Relaxed structures from a DFT study of N on S's site next to W on Mo's site in MoS2 (P63/mmc); 2H polytype, at the measured lattice

They can include metastable forms, forms that only their symmetry keeps from distorting, and reference structures, such as a clean host or a free molecule. Many lattices were held, and may come from another functional. Learned potentials proposed many of the starting structures, and made any amorphous part.

A supercell with the defect (23 Mo, 1 N, 47 S and 1 W atoms, net moment 1 μB), relaxed in r2SCAN:
72
Lattice="0 10.9777 0 9.507 -5.4889 0 -3.169 0 -12.324" pbc="T T T"
S 6.279 -1.828 -10.804
S -1.586 0.912 -10.817
S 1.604 0.869 -10.804
S 4.724 0.863 -10.803
S -0.002 3.659 -10.818
S 3.165 3.657 -10.816
S 6.334 3.658 -10.818
S -1.588 6.403 -10.819
S 1.611 6.445 -10.803
S 4.722 6.44 -10.803
S 0.051 9.151 -10.803
N 3.178 -1.825 -10.235
Mo 6.33 -3.667 -9.262
Mo -0.001 1.82 -9.269
Mo 3.16 1.825 -9.259
Mo 6.333 1.821 -9.27
Mo -1.594 4.573 -9.27
Mo 1.585 4.578 -9.266
Mo 4.745 4.576 -9.266
Mo -0.002 7.317 -9.265
Mo -1.58 10.058 -9.269
Mo 1.66 -0.962 -9.225
W 4.667 -0.967 -9.231
Mo 3.168 7.405 -9.221
S 6.327 -1.829 -7.712
S -1.585 0.91 -7.716
S 1.578 0.907 -7.709
S 4.75 0.902 -7.712
S -0.005 3.658 -7.724
S 3.165 3.662 -7.714
S 6.337 3.655 -7.724
S -1.59 6.401 -7.717
S 1.585 6.407 -7.711
S 4.745 6.401 -7.709
S 0.004 9.148 -7.712
S 3.169 -1.831 -7.536
S 6.338 -3.655 -4.627
S 1.583 -0.907 -4.62
S 4.755 -0.907 -4.623
S 7.924 -0.908 -4.628
S 0.001 1.836 -4.624
S 3.169 1.836 -4.623
S 6.338 1.836 -4.625
S 1.584 4.582 -4.624
S 4.754 4.581 -4.624
S 7.923 4.58 -4.624
S 0.001 7.324 -4.624
S 3.169 7.321 -4.62
Mo 7.923 -4.566 -3.071
Mo 3.172 -1.823 -3.069
Mo 6.34 -1.823 -3.075
Mo 1.585 0.923 -3.068
Mo 4.756 0.921 -3.069
Mo 7.923 0.92 -3.071
Mo -0.001 3.667 -3.071
Mo 3.17 3.667 -3.071
Mo 6.339 3.666 -3.071
Mo 1.585 6.41 -3.067
Mo 4.757 6.411 -3.068
Mo 0 9.155 -3.068
S 6.34 -3.647 -1.517
S 1.586 -0.909 -1.517
S 4.76 -0.911 -1.516
S 7.918 -0.911 -1.518
S -0.002 1.838 -1.517
S 3.171 1.837 -1.517
S 6.339 1.835 -1.517
S 1.583 4.579 -1.517
S 4.754 4.581 -1.518
S 7.922 4.582 -1.518
S -0.002 7.324 -1.517
S 3.171 7.326 -1.515

A supercell with the defect (23 Mo, 1 N, 47 S and 1 W atoms, net moment 1 μB), relaxed in HSE06:
72
Lattice="0 10.9777 0 9.507 -5.4889 0 -3.169 0 -12.324" pbc="T T T"
S 6.284 -1.832 -10.79
S -1.585 0.91 -10.802
S 1.604 0.872 -10.788
S 4.724 0.868 -10.789
S -0.002 3.658 -10.801
S 3.165 3.659 -10.801
S 6.334 3.658 -10.802
S -1.591 6.401 -10.804
S 1.608 6.442 -10.787
S 4.724 6.438 -10.787
S 0.047 9.148 -10.788
N 3.176 -1.827 -10.22
Mo 6.333 -3.669 -9.263
Mo 0 1.819 -9.269
Mo 3.159 1.827 -9.26
Mo 6.333 1.821 -9.27
Mo -1.594 4.572 -9.27
Mo 1.585 4.578 -9.266
Mo 4.744 4.576 -9.266
Mo -0.005 7.315 -9.266
Mo -1.579 10.058 -9.269
Mo 1.66 -0.964 -9.227
W 4.666 -0.968 -9.234
Mo 3.167 7.404 -9.223
S 6.327 -1.832 -7.728
S -1.584 0.908 -7.732
S 1.58 0.905 -7.727
S 4.748 0.903 -7.728
S -0.005 3.657 -7.741
S 3.164 3.663 -7.73
S 6.337 3.655 -7.74
S -1.592 6.399 -7.734
S 1.584 6.408 -7.728
S 4.746 6.402 -7.726
S 0.004 9.145 -7.729
S 3.167 -1.833 -7.554
S 6.339 -3.654 -4.609
S 1.583 -0.906 -4.603
S 4.755 -0.906 -4.607
S 7.924 -0.907 -4.61
S 0.001 1.837 -4.607
S 3.169 1.837 -4.606
S 6.338 1.837 -4.608
S 1.585 4.582 -4.606
S 4.755 4.582 -4.607
S 7.923 4.581 -4.607
S 0.001 7.325 -4.606
S 3.17 7.323 -4.603
Mo 7.923 -4.566 -3.07
Mo 3.172 -1.822 -3.069
Mo 6.34 -1.823 -3.074
Mo 1.585 0.923 -3.067
Mo 4.756 0.922 -3.068
Mo 7.923 0.921 -3.07
Mo 0 3.667 -3.07
Mo 3.17 3.667 -3.07
Mo 6.339 3.666 -3.07
Mo 1.585 6.411 -3.067
Mo 4.757 6.411 -3.068
Mo 0.001 9.155 -3.068
S 6.34 -3.647 -1.532
S 1.586 -0.908 -1.532
S 4.759 -0.91 -1.532
S 7.919 -0.91 -1.533
S -0.001 1.838 -1.532
S 3.171 1.838 -1.532
S 6.339 1.836 -1.532
S 1.584 4.58 -1.532
S 4.754 4.582 -1.533
S 7.923 4.582 -1.533
S -0.001 7.325 -1.532
S 3.172 7.327 -1.531

A supercell with the defect (23 Mo, 1 N, 47 S and 1 W atoms, net moment 1 μB), relaxed in PBEsol:
72
Lattice="0 10.9777 0 9.507 -5.4889 0 -3.169 0 -12.324" pbc="T T T"
S 6.284 -1.831 -10.804
S -1.587 0.908 -10.816
S 1.601 0.867 -10.802
S 4.726 0.864 -10.803
S -0.002 3.655 -10.818
S 3.164 3.654 -10.815
S 6.333 3.655 -10.818
S -1.589 6.399 -10.819
S 1.61 6.438 -10.801
S 4.721 6.434 -10.801
S 0.046 9.148 -10.803
N 3.175 -1.83 -10.232
Mo 6.33 -3.67 -9.265
Mo -0.002 1.816 -9.272
Mo 3.159 1.823 -9.262
Mo 6.333 1.818 -9.273
Mo -1.593 4.569 -9.273
Mo 1.584 4.574 -9.269
Mo 4.744 4.572 -9.268
Mo -0.004 7.313 -9.268
Mo -1.582 10.054 -9.272
Mo 1.658 -0.966 -9.228
W 4.667 -0.971 -9.235
Mo 3.166 7.401 -9.225
S 6.328 -1.833 -7.717
S -1.587 0.907 -7.723
S 1.578 0.902 -7.716
S 4.749 0.901 -7.717
S -0.006 3.653 -7.73
S 3.164 3.658 -7.72
S 6.336 3.651 -7.73
S -1.59 6.397 -7.724
S 1.584 6.404 -7.718
S 4.744 6.399 -7.715
S 0.003 9.144 -7.718
S 3.166 -1.836 -7.54
S 6.339 -3.652 -4.621
S 1.583 -0.904 -4.615
S 4.755 -0.903 -4.619
S 7.925 -0.904 -4.621
S 0.002 1.839 -4.617
S 3.17 1.84 -4.617
S 6.339 1.84 -4.618
S 1.586 4.586 -4.616
S 4.755 4.584 -4.617
S 7.924 4.583 -4.617
S 0.002 7.328 -4.617
S 3.17 7.325 -4.615
Mo 7.924 -4.563 -3.068
Mo 3.172 -1.819 -3.068
Mo 6.341 -1.82 -3.073
Mo 1.586 0.926 -3.065
Mo 4.756 0.925 -3.067
Mo 7.924 0.925 -3.068
Mo 0.001 3.67 -3.068
Mo 3.171 3.67 -3.067
Mo 6.34 3.669 -3.067
Mo 1.586 6.414 -3.063
Mo 4.757 6.414 -3.066
Mo 0.002 9.158 -3.065
S 6.34 -3.645 -1.519
S 1.588 -0.906 -1.517
S 4.759 -0.907 -1.52
S 7.92 -0.906 -1.52
S -0.001 1.841 -1.517
S 3.172 1.84 -1.517
S 6.339 1.838 -1.517
S 1.584 4.583 -1.516
S 4.755 4.585 -1.517
S 7.923 4.586 -1.517
S -0.001 7.328 -1.516
S 3.173 7.331 -1.516

A supercell with the defect (23 Mo, 1 N, 47 S and 1 W atoms, net moment 1 μB), relaxed in RPBE:
72
Lattice="0 10.9777 0 9.507 -5.4889 0 -3.169 0 -12.324" pbc="T T T"
S 6.284 -1.832 -10.82
S -1.586 0.908 -10.831
S 1.603 0.868 -10.818
S 4.726 0.865 -10.818
S -0.002 3.656 -10.831
S 3.165 3.655 -10.829
S 6.334 3.656 -10.832
S -1.589 6.399 -10.833
S 1.609 6.439 -10.817
S 4.723 6.435 -10.817
S 0.047 9.147 -10.818
N 3.176 -1.83 -10.255
Mo 6.332 -3.67 -9.264
Mo -0.001 1.817 -9.27
Mo 3.16 1.824 -9.261
Mo 6.333 1.819 -9.271
Mo -1.593 4.569 -9.271
Mo 1.584 4.575 -9.267
Mo 4.745 4.573 -9.267
Mo -0.004 7.313 -9.266
Mo -1.581 10.054 -9.27
Mo 1.656 -0.964 -9.229
W 4.671 -0.968 -9.236
Mo 3.167 7.398 -9.225
S 6.329 -1.833 -7.699
S -1.585 0.907 -7.704
S 1.578 0.904 -7.698
S 4.75 0.902 -7.7
S -0.005 3.654 -7.712
S 3.164 3.659 -7.702
S 6.337 3.652 -7.711
S -1.59 6.398 -7.706
S 1.584 6.404 -7.7
S 4.746 6.399 -7.698
S 0.003 9.144 -7.701
S 3.167 -1.835 -7.532
S 6.339 -3.652 -4.637
S 1.583 -0.904 -4.631
S 4.756 -0.904 -4.634
S 7.924 -0.905 -4.638
S 0.001 1.839 -4.635
S 3.17 1.838 -4.634
S 6.338 1.839 -4.636
S 1.584 4.585 -4.635
S 4.755 4.584 -4.635
S 7.923 4.583 -4.635
S 0.001 7.327 -4.635
S 3.17 7.324 -4.631
Mo 7.923 -4.563 -3.069
Mo 3.172 -1.819 -3.067
Mo 6.34 -1.82 -3.072
Mo 1.585 0.926 -3.066
Mo 4.756 0.924 -3.067
Mo 7.923 0.923 -3.069
Mo -0.001 3.67 -3.068
Mo 3.17 3.67 -3.069
Mo 6.34 3.669 -3.069
Mo 1.586 6.413 -3.065
Mo 4.757 6.414 -3.066
Mo 0.001 9.158 -3.067
S 6.34 -3.644 -1.5
S 1.586 -0.906 -1.502
S 4.76 -0.908 -1.501
S 7.918 -0.908 -1.502
S -0.002 1.841 -1.502
S 3.171 1.84 -1.503
S 6.339 1.838 -1.503
S 1.584 4.582 -1.503
S 4.754 4.584 -1.503
S 7.922 4.585 -1.503
S -0.002 7.327 -1.502
S 3.172 7.329 -1.501
